ordered CuSe<sub>0.25</sub>Te<sub>0.75</sub> (space group P-6m2, #187)
functional: GGA-PBEsol
density: 7.849 g/cm3
average nearest-neighbor distance ⟨d<sub>NN</sub>⟩: 2.631 Å
unit cell dimension a: 4.093 Å
lattice parameter c: 10.44 Å

ordered Ta<sub>0.4</sub>Nb<sub>0.6</sub>C (space group C2/m, #12)
functional: r²SCAN
density: 10.37 g/cm3
average nearest-neighbor distance ⟨d<sub>NN</sub>⟩: 2.213 Å
unit cell dimension a: 10.50 Å
b-axis lattice constant: 3.163 Å
lattice parameter c: 7.758 Å
lattice angle β of the conventional cell: 119.5 deg

Cr<sub>2</sub>NiO<sub>4</sub> (space group Fd-3m, #227), +1.5% equibiaxial strain in (001)
functional: r²SCAN
density: 5.278 g/cm3
average nearest-neighbor distance ⟨d<sub>NN</sub>⟩: 1.965 Å
shortest Ni–X distance (X in the first shell): 1.958 Å
longest center-to-vertex distance in the Ni coordination polyhedron: 1.958 Å
strain component in the direction normal to (001): -2.877 %
lab value: unstrained Cr2NiO4 (spinel, Fd-3m): density = 5.27 g/cm³

HfZrGeSnO8 (space group I-4)
functional: GGA-PBEsol
density: 7.505 g/cm3
average nearest-neighbor distance ⟨d<sub>NN</sub>⟩: 1.927 Å
unit cell dimension a: 4.976 Å
lattice parameter c: 10.53 Å
mean distance d<sub>avg</sub> of the 4 nearest atoms from the Sn site: 1.985 Å

CoRuWTi (space group P4mm, #99)
functional: GGA-PBE
density: 11.62 g/cm3
average nearest-neighbor distance ⟨d<sub>NN</sub>⟩: 2.584 Å
unit cell dimension a: 2.927 Å
lattice parameter c: 6.533 Å
mean distance d<sub>avg</sub> of the 14 nearest atoms from the W site: 2.854 Å

AlIn<sub>5</sub>As<sub>6</sub> (space group P3m1, #156)
functional: GGA-PBE
density: 5.093 g/cm3
average nearest-neighbor distance ⟨d<sub>NN</sub>⟩: 2.625 Å
unit cell dimension a: 4.311 Å
lattice parameter c: 21.29 Å
average As-site bond length (first coordination sphere): 2.646 Å

Pb<sub>3</sub>SiGe<sub>4</sub> (space group P3m1, #156)
functional: GGA-PBE
density: 6.814 g/cm3
average nearest-neighbor distance ⟨d<sub>NN</sub>⟩: 2.636 Å
unit cell dimension a: 3.909 Å
lattice parameter c: 17.32 Å
mean distance d<sub>avg</sub> of the 4 nearest atoms from the Pb site: 3.223 Å

CsSb (space group P6<sub>3</sub>/mmc, #194)
functional: r²SCAN
density: 2.819 g/cm3
average nearest-neighbor distance ⟨d<sub>NN</sub>⟩: 3.777 Å
unit cell dimension a: 6.772 Å
lattice parameter c: 7.554 Å
closest interatomic contact involving cesium: 3.777 Å
lab value: CsSb (P212121): density = 4.58 g/cm³ (X-ray)